{"formula": "SbGaSe2Te", "sg": "R3m", "xc": "PBE+D3", "total DOS at the Fermi energy [states/eV per atom]": 0.143}
{"formula": "SiH", "sg": "P-3m1, trigonal", "case": "-3% biaxial strain in the (0001) plane", "xc": "rev-vdW-DF2", "frequency of the lowest Γ-point optical mode (negative values denote imaginary frequencies) [cm-1]": 406.6}
{"formula": "Zn5Se2Te3", "sg": "R3m, rhombohedral", "case": "-2% biaxial strain in the (10-10) plane", "xc": "SevenNet-0+D3(BJ) (machine-learned potential)", "volume per atom [Å³/atom]": 25.4}
{"formula": "Li6SiWO8", "sg": "Pm, monoclinic", "xc": "GGA-PBE", "remark": "doubtful", "electron band mass [m_0]": 6.44}